With DFT (r2SCAN), we obtain for SnPbSi (No. 156) a density ρ of 6.124 g cm⁻³, an average distance from each atom to its closest neighbor of 2.666 Å, a length of lattice vector a of 4.245 Å, a lattice constant c of 24.60 Å and an average distance from the Pb site to its 4 nearest neighbors of 3.069 Å.
Calculations on orthorhombic sodium tantalum oxide (No. 62) (+2% uniaxial strain parallel to [001]) with DFT-PBE (remark: doubtful) yield a minimum optical phonon frequency ω<sub>min</sub> at the Γ point (imaginary modes negative) of -51.34 cm-1.
With DFT-PBE, we obtain for ordered AlP<sub>0.5</sub>Sb<sub>0.5</sub> (No. 115) an enthalpy of formation of -0.3 eV atom⁻¹.
Calculations on CoNi<sub>3</sub>Si<sub>8</sub> (No. 65) with DFT-PBEsol yield an average DOS within approximately ±0.4 eV of the Fermi level of 0.191 states/eV per atom.